tetragonal YbCaH₂Cl₂ (#99), evaluated at temperature T = 600 K by r²SCAN -> upper cut-off frequency enclosing 50% of the integrated spectral thermal conductivity κ(ω) for 100 nm grains 64 cm^-1, upper cut-off frequency enclosing 90% of the integrated spectral thermal conductivity κ(ω) for 100 nm grains 193 cm^-1
rhombohedral LaCaPS (#160), evaluated at temperature T = 600 K by r2SCAN+rVV10 -> upper cut-off frequency enclosing 50% of the integrated spectral thermal conductivity κ(ω) for 100 nm grains 79 cm^-1, upper cut-off frequency enclosing 90% of the integrated spectral thermal conductivity κ(ω) for 100 nm grains 167 cm^-1
Al2Se3 (P3m1), at 300 K by r2SCAN+rVV10 -> upper cut-off frequency enclosing 50% of the integrated spectral thermal conductivity κ(ω) for 100 nm grains 77 cm^-1, upper cut-off frequency enclosing 90% of the integrated spectral thermal conductivity κ(ω) for 100 nm grains 130 cm^-1
rhombohedral SnIn₄MgSe₈ (#160), evaluated at temperature T = 300 K by r2SCAN+rVV10 -> upper cut-off frequency enclosing 50% of the integrated spectral thermal conductivity κ(ω) for 100 nm grains 29 cm^-1, upper cut-off frequency enclosing 90% of the integrated spectral thermal conductivity κ(ω) for 100 nm grains 79 cm^-1
rhombohedral MoSc₃O₆ (#148), evaluated at temperature T = 600 K by r2SCAN+U -> upper cut-off frequency enclosing 50% of the integrated spectral thermal conductivity κ(ω) for 100 nm grains 96 cm^-1, upper cut-off frequency enclosing 90% of the integrated spectral thermal conductivity κ(ω) for 100 nm grains 253 cm^-1
orthorhombic WMnCa₂N₄ (#31), evaluated at temperature T = 300 K by r²SCAN -> upper cut-off frequency enclosing 50% of the integrated spectral thermal conductivity κ(ω) for 100 nm grains 71 cm^-1, upper cut-off frequency enclosing 90% of the integrated spectral thermal conductivity κ(ω) for 100 nm grains 182 cm^-1
orthorhombic CuKS (#62), evaluated at temperature T = 300 K by r2SCAN+rVV10 -> upper cut-off frequency enclosing 50% of the integrated spectral thermal conductivity κ(ω) for 100 nm grains 39 cm^-1, upper cut-off frequency enclosing 90% of the integrated spectral thermal conductivity κ(ω) for 100 nm grains 103 cm^-1
rhombohedral SrBa₂TeO₆ (#148), evaluated at temperature T = 300 K by r²SCAN -> upper cut-off frequency enclosing 50% of the integrated spectral thermal conductivity κ(ω) for 100 nm grains 133 cm^-1, upper cut-off frequency enclosing 90% of the integrated spectral thermal conductivity κ(ω) for 100 nm grains 418 cm^-1
monoclinic GeSiON₂ (#4), evaluated at temperature T = 300 K by r²SCAN -> upper cut-off frequency enclosing 50% of the integrated spectral thermal conductivity κ(ω) for 100 nm grains 125 cm^-1, upper cut-off frequency enclosing 90% of the integrated spectral thermal conductivity κ(ω) for 100 nm grains 244 cm^-1
orthorhombic CuKO₂ (#63), evaluated at temperature T = 300 K by r²SCAN -> upper cut-off frequency enclosing 50% of the integrated spectral thermal conductivity κ(ω) for 100 nm grains 158 cm^-1, upper cut-off frequency enclosing 90% of the integrated spectral thermal conductivity κ(ω) for 100 nm grains 346 cm^-1
orthorhombic ZnF₂ (#60), evaluated at temperature T = 300 K by r²SCAN -> upper cut-off frequency enclosing 50% of the integrated spectral thermal conductivity κ(ω) for 100 nm grains 83 cm^-1, upper cut-off frequency enclosing 90% of the integrated spectral thermal conductivity κ(ω) for 100 nm grains 242 cm^-1
tetragonal VLaO₄ (#88), evaluated at temperature T = 300 K by r²SCAN -> upper cut-off frequency enclosing 50% of the integrated spectral thermal conductivity κ(ω) for 100 nm grains 83 cm^-1, upper cut-off frequency enclosing 90% of the integrated spectral thermal conductivity κ(ω) for 100 nm grains 300 cm^-1